Simulation summary

At the rVV10 level, a W_Ta center (site 2 of 2) in monoclinic HfZrTa₂Se₈ (space group Cm) (1 out of 4) shows a substitution energy of 1.5 eV. According to PBEsol, a Na_Ca center (site 3 of 3) in monoclinic Ca₅ZnO₆ (space group C2/m) (1 out of 20) has a substitution energy of 4.6 eV. According to r2SCAN+D3(BJ), a Se_I center in monoclinic BeZnI₄ (space group C2) (1 out of 24) has a substitution energy of 1.6 eV. According to SevenNet-0 (machine-learned potential), a Hf_Ta center in triclinic KGeTaS₅ (space group P-1) (1 out of 6) has a substitution energy of -1.1 eV. According to PET-OMat-S (machine-learned potential), a Ga_Pb center in hexagonal Ca₅Pb₃ (space group P6₃/mcm) (1 out of 12) has a substitution energy of 0.6 eV. At the PBEsol level, a P_Sn center in kesterite-type Cu₂ZnSnSe₄ (1 out of 4) shows a substitution energy of 1.6 eV. According to PBEsol, a Si_N center (next to 2 Ga and 2 In) in monoclinic In₂Ga₂AlN₅ (space group Cm) (1 out of 25) has a substitution energy of 4.5 eV. According to SCAN+rVV10, a W_Ca center in triclinic CaGe₂O₅ (space group P-1) (1 out of 4) (remark: doubtful: it includes the strain energy of another functional's geometry) has a substitution energy of 9.2 eV. At the HSE06 level, a Zn_Ga center in rhombohedral LaPd₂Ga (space group R-3m) (1 out of 8) shows a substitution energy of 0.4 eV. According to r2SCAN, Ca substituting for Mg in MgNiAu6 (space group P4/mmm) (1 in 4) has a substitution energy of -0.2 eV. According to BLYP, a Pt_Al center (site 1 of 2) in D022 VAl₃ (1 out of 27) (remark: doubtful: it includes the strain energy of another functional's geometry) has a substitution energy of -0.2 eV. At the rMS-RPBEl level, Ag substituting for Mn in MnFePd3Ni3 (space group P4mm) (1 in 4) (remark: doubtful: it includes the strain energy of another functional's geometry) shows a substitution energy of 1.4 eV.